{"formula": "PbGe11O16", "sg": "C222", "xc": "r2SCAN", "m_h* (harmonic average over directions) [m_e]": 1.098, "alloy formation enthalpy from the P42/mbc parent compounds Pb3O4 and Ge3O4 [meV/atom]": 99.13}
{"formula": "RbLi2InCl6", "sg": "R-3, rhombohedral", "xc": "PBEsol", "remark": "doubtful", "m_h* (harmonic average over directions) [m_e]": 1.577}